First-principles data

SrAg2GeTe4 (I222)
functional: DFT-HSE06
computed bandgap energy: 0.00 eV